Calculated properties

DFT (r2SCAN) predicts that a neutral missing O atom (3-fold site) in ferroelectric orthorhombic ZrO2 (24-atom supercell, Zr-rich conditions) has an E_f of 0.96 eV.
PET-MAD-S 1.6 (machine-learned potential) predicts that a neutral P-on-N antisite in GaAlNP (space group Pmm2) (under -0.5% of biaxial strain in the (001) plane ({001} on the underlying tetragonal axes), 32-atom cell, from the pure elements) has an E_f of 0.38 eV.
DFT (LDA) predicts that a neutral missing Fe atom in CsFeS2 (space group Imm2, #44) (32-atom supercell, elemental reference states) (remark: doubtful: it includes the strain energy of another functional's geometry) has an E_f of 3.49 eV.
DFT (r2SCAN) predicts that a neutral Li interstitial in LiHS (space group Pmc21, #26) (24-atom supercell, elemental reference states) has an E_f of 0.79 eV.
MACE-MPA-0 (machine-learned potential) predicts that a neutral missing S atom in Zr2CS MAX phase (32-atom supercell, elemental reference states) has an E_f of 4.03 eV.
BLYP gives a neutral missing In atom (next to 4 Sb) in In3AsSb2 (space group I-4m2, #119) (30-atom supercell, elemental reference states) (remark: doubtful: it includes the strain energy of another functional's geometry) an E_f of 1.04 eV.
DFT (LDA) gives a neutral missing Sn atom (next to 1 Ge and 3 Sn) in SnGe3 (space group P3m1, #156) (36-atom supercell, Sn-rich conditions) (remark: doubtful: it includes the strain energy of another functional's geometry) an E_f of 0.95 eV.
MACE-MPA-0 (machine-learned potential) predicts that a neutral C vacancy in Si4GeC3 (space group P-43m) (32-atom cell, from the pure elements) has an E_f of 0.05 eV.
SevenNet-0 (machine-learned potential) gives a neutral missing Si atom (site 2 of 5) in GeSi5N8 (space group Pm, #6) (28-atom supercell, elemental reference states) an E_f of 11.02 eV.
GFN1-xTB (tight binding) gives a neutral monovacancy (site 3 of 4) in Si (space group P-1, #2) (32-atom supercell, elemental reference states) an E_f of 1.95 eV.
MACE-MPA-0 (machine-learned potential) gives a neutral missing O atom (site 2 of 4) in LaYNb2O8 (space group C2, #5) (24-atom supercell, elemental reference states) an E_f of 5.71 eV.
WC gives a neutral H interstitial in Fe2Se3O9 (space group P63/m) (28-atom cell, from the pure elements) (remark: not the ground state; doubtful: it includes the strain energy of another functional's geometry) an E_f of -0.93 eV.